An N atom (bonded to 2 C and Ti; one of 2 alike) of intact adsorbed Ti(NMe2)4 on bare Ge(100), with buckled dimers (p(2×2)) (coverage 0.78 per nm²) was studied in r2SCAN ΔSCF on r2SCAN+rVV10 geometries (remark: not checked against measurements; less sure, as electrons probably drifted into a level that the hole pulls down), where its N 1s XPS chemical shift vs. N bonded to 2 C and Ti in gas-phase Ti[N(CH3)2]4 equals 0.13 eV and its final-state (screening) part of the N 1s shift (relative to N bonded to 2 C and Ti in gaseous Ti(NMe2)4) equals -1.85 eV.